1. Te (P212121): rev-vdW-DF2 (remark: doubtful) total energy with respect to the P41 structure -18.11 meV per atom